BiSb7Te12 (C2/m) by r2SCAN → incompressibility 22 GPa
ScRhSb(101) (Pnma) by r2SCAN → surface formation energy 0.99 J m⁻²
tetragonal Cr2B, isolated Ti solute atom by r2SCAN → solution energy of Ti -0.30 eV, enthalpy of dissolution per Ti atom at saturation 1.35 eV, V(cell with one Ti solute) − V(pristine cell) 4.8 Å^3
Mn3Co4Si (I4/mmm) by the study of a magnetic slab (r2SCAN) → calculated insulating-spin-channel gap at the slab surface 0.00 eV